At the DFT-r2SCAN level, Ca3Au4Zn4 (Immm) shows an elastic constant (C11) of 103 GPa, an elastic constant (C12) of 73.9 GPa, an elastic constant (C13) of 52.0 GPa, an elastic constant (C22) of 96.3 GPa, an elastic constant (C23) of 50.5 GPa and an elastic constant (C33) of 117 GPa.
At the r²SCAN+U+rVV10 level, α-vanadyl sulfate (P4/n, #85) shows an elastic constant (C16) of 1.4 GPa.
At the r²SCAN+rVV10 level, Ba<sub>2</sub>Ni<sub>2</sub>Ga intermetallic (R-3m, #166) shows an elastic constant (C11) of 80.9 GPa, an elastic constant (C12) of 28.7 GPa, an elastic constant (C13) of 5.7 GPa, an elastic constant (C33) of 39.3 GPa, an elastic constant (C44) of 1.3 GPa and an elastic constant (C14) of 0.6 GPa.
According to DFT-r2SCAN, Fe<sub>2</sub>Co<sub>5</sub>Ir intermetallic (I4/mmm, #139) has an elastic constant (C11) of 380 GPa, an elastic constant (C12) of 72.6 GPa, an elastic constant (C13) of 192 GPa, an elastic constant (C33) of 282 GPa, an elastic constant (C44) of 166 GPa and an elastic constant (C66) of 64.9 GPa.
At the DFT-r2SCAN level, ordered ZnGa<sub>0.5</sub>Al<sub>1.5</sub> (C2/m, #12) shows an elastic constant (C46) of -0.7 GPa.
At the DFT-r2SCAN level, Rh<sub>6</sub>Ir<sub>2</sub>Pt intermetallic (C2/m, #12) shows an elastic constant (C44) of 202 GPa, an elastic constant (C55) of 154 GPa, an elastic constant (C66) of 209 GPa, an elastic constant (C15) of 32.1 GPa, an elastic constant (C25) of -0.9 GPa and an elastic constant (C35) of -32.6 GPa.
At the r²SCAN+rVV10 level, CaSnAs (P4/nmm) shows an elastic constant (C11) of 83.9 GPa, an elastic constant (C12) of 53.5 GPa, an elastic constant (C13) of 14.8 GPa, an elastic constant (C33) of 107 GPa, an elastic constant (C44) of 22.7 GPa and an elastic constant (C66) of 49.8 GPa.
At the DFT-r2SCAN level, Ti<sub>4</sub>Mo<sub>3</sub>Cu intermetallic (Pmmm, #47) shows an elastic constant (C44) of 63.5 GPa, an elastic constant (C55) of 31.5 GPa and an elastic constant (C66) of 43.6 GPa.
At the DFT-r2SCAN level, the scandium iridium selenide Sc<sub>7</sub>Ir<sub>2</sub>Se<sub>2</sub> (Imm2, #44) shows an elastic constant (C44) of 32.9 GPa, an elastic constant (C55) of 53.3 GPa and an elastic constant (C66) of 57.7 GPa.
At the DFT-r2SCAN level, the calcium gallium oxide Ca<sub>3</sub>GaO (Pm-3m, #221) shows an elastic constant (C11) of 101 GPa, an elastic constant (C12) of 33.9 GPa and an elastic constant (C44) of 49.4 GPa.
According to r²SCAN+rVV10, Cs2ZnP2Se6 (P-1) has an elastic constant (C24) of -2.8 GPa, an elastic constant (C25) of -1.5 GPa, an elastic constant (C26) of -2.3 GPa, an elastic constant (C34) of -4.0 GPa, an elastic constant (C35) of -2.3 GPa and an elastic constant (C36) of 1.5 GPa.
At the r²SCAN+rVV10 level, the yttrium scandium telluride YSc<sub>2</sub>Te (Cmcm, #63) shows an elastic constant (C44) of 37.6 GPa, an elastic constant (C55) of 59.9 GPa and an elastic constant (C66) of 47.0 GPa.